Computed values

- Sr5CaO6 (strontium calcium oxide) (C2/m): DFT-r2SCAN density 4.78 g/cm³, energy above competing phases 17 meV/atom, cohesive energy 5.34 eV/atom
- Ni4Si (nickel silicide) (I4/m): DFT-r2SCAN density 8.37 g/cm³, energy above competing phases 57 meV/atom, cohesive energy 4.95 eV/atom, states at Fermi level 0.88 per eV per atom
- La2B3C2 (Cmmm): DFT-r2SCAN density 5.61 g/cm³, energy above competing phases 46 meV/atom, states at Fermi level 0.35 per eV per atom
- intermetallic LuHgIn (P-62m): DFT-r2SCAN density 11.50 g/cm³, energy above competing phases 46 meV/atom, states at Fermi level 0.35 per eV per atom
- ordered Mg0.5Cd0.25Zn0.25Se (I-42m): DFT-r2SCAN density 4.35 g/cm³, energy above competing phases 9 meV/atom, cohesive energy 3.14 eV/atom
- ordered ZnGeAs1.5P0.5 (C2): r2SCAN+rVV10 density 5.11 g/cm³, energy above competing phases 3 meV/atom, cohesive energy 3.26 eV/atom
- intermetallic Ca3AgZn (Pmc21): DFT-r2SCAN density 3.40 g/cm³, energy above competing phases 4 meV/atom, cohesive energy 2.36 eV/atom, states at Fermi level 0.58 per eV per atom
- intermetallic Nb2MoRu (Fm-3m): DFT-r2SCAN density 9.82 g/cm³, energy above competing phases -31 meV/atom, cohesive energy 6.46 eV/atom, states at Fermi level 0.43 per eV per atom
- MgSe2O5 (Pbcn): DFT-r2SCAN density 4.06 g/cm³, energy above competing phases -31 meV/atom, cohesive energy 4.04 eV/atom
- ε-FeO(OH) (Pmn21): r2SCAN+U density 4.43 g/cm³, energy above competing phases 6 meV/atom [observed: FeO(OH) (goethite, Pnma): density 4.28 g/cm³ (specific gravity)]
- Ca2Al3Ge (Cm): r2SCAN+rVV10 density 2.96 g/cm³, energy above competing phases 78 meV/atom, cohesive energy 3.68 eV/atom, states at Fermi level 0.39 per eV per atom
- Pd2Te3 (palladium telluride) (R-3m): rev-vdW-DF2 density 8.29 g/cm³, energy above competing phases 15 meV/atom, states at Fermi level 0.39 per eV per atom
- MgGa5O8 (magnesium gallium oxide) (F-43m): DFT-r2SCAN density 5.58 g/cm³, energy above competing phases 117 meV/atom, cohesive energy 4.84 eV/atom, states at Fermi level 0.09 per eV per atom
- HoMn6Sn6 (P6/mmm): DFT-r2SCAN density 7.99 g/cm³, energy above competing phases 3 meV/atom, states at Fermi level 0.52 per eV per atom
- beta-Ba(OH)2: r2SCAN+rVV10 density 4.68 g/cm³, energy above competing phases -73 meV/atom, cohesive energy 4.50 eV/atom [observed: density 4.495 g/cm³ (monoclinic)]
- Cu2MgIn2S5 (copper magnesium indium sulfide) (Cm): r2SCAN+rVV10 density 4.23 g/cm³, energy above competing phases 30 meV/atom, cohesive energy 3.89 eV/atom